formula; space group; functional; ΔEf [eV/atom]
Ag7BeHgIn23As16Se16; P1; HSEsol; -0.4